Compound	System	Functional	Remark	Result
fluorinated monoclinic HfO2(-111) surface with 18.3 F atoms per nm²	one impact of a neutral 25 eV Cl atom, incidence: normal, impact parameters: 1.14 Å (F, 1.0 Å above origin) and 1.30 Å (Hf, 0.5 Å below origin), slab temperature: 0 K, depth origin: topmost host atom, positive downward	r2SCAN molecular dynamics	one trajectory, not a mean	gain in potential energy (at 0.8 fs) -0.05 eV; gain in potential energy (at 6.2 fs) -0.06 eV; gain in potential energy (at 11.6 fs) 0.38 eV; gain in potential energy (at 17.1 fs) 3.20 eV; gain in potential energy (at 23.3 fs) 4.87 eV; gain in potential energy (at 30.4 fs) 8.54 eV
Cl-passivated Si(111) (one Cl per top-layer Si)	recoil ejection of Cl from the surface, θ = 50° from the outward normal, φ random over open azimuths, highest atom Cl bound to the surface by 1 Cl-Si bond, ER = 6.139 eV, 1.15 nm² cell, T = 0 K, one trajectory	r2SCAN molecular dynamics	-	gain in potential energy (at 16.07 fs) 1.45 eV; gain in potential energy (at 39.5 fs) 3.72 eV; gain in potential energy (at 69.51 fs) 4.49 eV; gain in potential energy (at 100.42 fs) 4.69 eV; gain in potential energy (at 128.14 fs) 4.51 eV; gain in potential energy (at 155.96 fs) 4.58 eV
rearranged form of amorphous Si3N4 with NH2 and NH	one impact of a neutral 25 eV O atom, incident along the normal, on a line that passes 1.12 Å from N 4.2 Å below the top and 0.41 Å from Si 5.2 Å below the top, slab at 0 K, depths below the host's highest atom, negative above it	r2SCAN molecular dynamics	one trajectory, not a mean; a learned potential made the glass	gain in potential energy (at 0.5 fs) -0.08 eV; gain in potential energy (at 4.1 fs) -0.13 eV; gain in potential energy (at 7.8 fs) -0.19 eV; gain in potential energy (at 11.4 fs) -0.22 eV; gain in potential energy (at 15 fs) -0.26 eV; gain in potential energy (at 18.6 fs) -0.42 eV
bare α-SiO2 (quartz) (0001), siloxane-closed	one impact of a neutral 25 eV Kr atom, incident along the normal, aimed at a point 0.1 Å from the highest Si atom, on a line that passes 1.57 Å from O at the top and 1.51 Å from O 0.1 Å below the top, slab at 0 K, depths below the host's highest atom, negative above it	r2SCAN molecular dynamics	one trajectory, not a mean	gain in potential energy (at 106.8 fs) 14.09 eV; gain in potential energy (at 147.7 fs) 13.28 eV; gain in potential energy (at 187.7 fs) 11.17 eV; gain in potential energy (at 523 fs) 4.86 eV